With r2SCAN+rVV10, we obtain for C7H8Cl2Pt (C2/c) a mean Bader effective charge Q_B of Pt of 0.62 e, a mean Bader effective charge Q_B of C of -0.05 e, a mean Bader effective charge Q_B of H of 0.10 e and a mean Bader effective charge Q_B of Cl of -0.53 e.

With r2SCAN, we obtain for Ti3V2Ga3 (P63/mcm, #193) a Ti 3d partial density of states at the Fermi level per eV per Ti atom of 0.55, a V 3d partial density of states at the Fermi level per eV per V atom of 0.45, a Ga 4s partial density of states at the Fermi level per eV per Ga atom of 0.004 and a Ga 4p partial density of states at the Fermi level per eV per Ga atom of 0.079.

Calculations on Ca2AuGe (P21/m, #11) with r2SCAN yield an EFG V_zz (Ge) of 4.87 ×10²¹ V/m², an EFG asymmetry parameter η at the Ge site of 0.88, an absolute value of the nuclear quadrupole coupling constant of germanium of 23.1 MHz and a Ge NQR frequency ν_NQR (highest line) of 3.60 MHz.

Calculations on beta-LiAsSe2 with r2SCAN shifted to the HSE06 gap yield a n(0) of 3.12, a high-frequency dielectric constant ε_∞ of 9.72, an index of refraction n for 589 nm light of 3.36, a long-wavelength birefringence of 0.460, a Δn at 589 nm of 0.629 and a photon energy at which the direct absorption coefficient reaches 1 μm⁻¹ of 1.38 eV.

Calculations on HfCu2Au (Pmmn, #59) with r2SCAN yield a CIELAB lightness L* of 76, a color coordinate a* of 1, a CIELAB b* (+ yellow, − blue) of 2 and a C*_ab of 2.

Calculations on LaRh3Sn2 (Imma) with r2SCAN yield a mean Bader effective charge Q_B of La of 1.61 e, a mean Bader effective charge Q_B of Rh of -0.78 e and a mean Bader effective charge Q_B of Sn of 0.37 e.

With r2SCAN, we obtain for MgIn5Sn2 (Pbam, #55) a mean Bader effective charge Q_B of Mg of 1.42 e, a mean Bader effective charge Q_B of In of -0.08 e and a mean Bader effective charge Q_B of Sn of -0.50 e.

With r2SCAN, we obtain for ScPt2Zn (I4/mmm, #139) a C11 of 232 GPa, a C12 of 151 GPa, a C13 of 138 GPa, a C33 of 250 GPa, a C44 of 85.1 GPa and a C66 of 117 GPa.

With r2SCAN+U, we obtain for trirutile LiV2F6 a net spin moment of 0.56 μB/atom.

With r2SCAN+rVV10, we obtain for Fr3Sb2Br9 (P-3m1) a density of states effective mass for electrons of 0.97 m_0, an effective density of states at the conduction band edge at room temperature of 2.4e+19 cm^-3, an energy difference between the first and second conduction bands of 0.17 eV, a hole effective mass of 0.91 m_0, a hole DOS mass m_dh of 1.7 m_0 and an effective DOS N_v (T = 300 K) of 5.5e+19 cm^-3.

With r2SCAN, we obtain for Li3CaMnN3 (R-3, #148) a linear pressure coefficient of E_g of -8.4 meV/GPa, a calculated band-gap deformation potential dE_g/d ln V of 0.78 eV, a calculated derivative of the smallest direct gap with respect to ln V of 0.75 eV, a log-log slope of magnetic moment versus volume of 0.74 and an incompressibility K of 92.7 GPa.

With r2SCAN, we obtain for CrGeON (Pmc21) an EFG V_zz (N) of -6.12 ×10²¹ V/m², an EFG asymmetry parameter η at the N site of 0.68, an absolute value of the nuclear quadrupole coupling constant of nitrogen of 3.02 MHz and a N NQR frequency ν_NQR (highest line) of 2.78 MHz.

With r2SCAN, we obtain for Y2ZrAs3 (I4/mmm, #139) a centre of gravity of the occupied As 4p states with respect to the Fermi energy of -3.22 eV.

Calculations on ScTaPd14 (P4/mmm, #123) with r2SCAN yield a CIELAB lightness L* of 83, a color coordinate a* of 0.00, a CIELAB b* (+ yellow, − blue) of 2 and a C*_ab of 2.

Calculations on Sr3Mg2Cu4 (C2/m, #12) with r2SCAN yield a density of states at the Fermi level of 0.50 per eV per atom.

With r2SCAN+U, we obtain for K2Mn3F8 (C2/m, #12) an effective DOS N_v (T = 300 K) of 4e+20 cm^-3 and a VB1–VB2 splitting in the spin channel of the VBM of 0.21 eV.